## TlAlPo2 in I4/mcm, (001) plane strained biaxially by +3%
HSEsol results
calculated VBM–CBM gap: 0.5 eV

## ordered RbMg0.5Cd0.5F3 in Fm-3m, (001) plane strained biaxially by -2%
WC results
calculated VBM–CBM gap: 5.0 eV

## CH4N2Te in Pnma
r²SCAN+D3(BJ) results
calculated VBM–CBM gap: 2.9 eV

## Pb2LaNbO6 in C2/m
HSE results
calculated VBM–CBM gap: 3.0 eV

## AgGaSe2O8 in C2/m, uniaxially strained by +3.6% along [001]
HSE12s results
calculated VBM–CBM gap: 3.8 eV

## ordered KTa0.5Nb0.5O3 in Cm, uniaxially strained by +1% along [001]
HSE results
calculated VBM–CBM gap: 3.4 eV
lab value: unstrained KTa0.5Nb0.5O3 (alloy): band gap 3.6 eV

## CaSn2Se3 in P-3m1
GGA-PBEsol results
calculated VBM–CBM gap: 0.2 eV

## ordered Hg0.6Zn0.4S in I-4m2, at the lattice parameters of Cd3Zn2S5
HSE results
calculated VBM–CBM gap: 1.3 eV